First-principles data

DFT-PBEsol predicts that barium indium gallium oxide (Ba6InGaO10) (I-42m, #121) (biaxially strained by +1.5% in the (001) plane) (remark: without LO-TO splitting) has a top zone-centre optical mode of 616 1/cm.
DFT (r2SCAN) predicts that calcium bismuth oxide (Ca2Bi2O7) (C2/m, #12) (lattice fixed to that of Ca2V2O7) (remark: without LO-TO splitting) has a top zone-centre optical mode of 763 1/cm.